Computed values

| Compound | Space group | Method | Incompressibility [GPa] |
|---|---|---|---|
| SrCaCu2 | Fm-3m | HSE06 | 29 |
| Al2 In4 N1 P5 | Pm, monoclinic | GFN1-xTB (tight binding) | 69 |
| Ni3Ga2Ge | P-3m1 | PBEsol | 169 |
| C1 Ca2 Cu2 Ge2 | C2/m, monoclinic | PBEsol | 76 |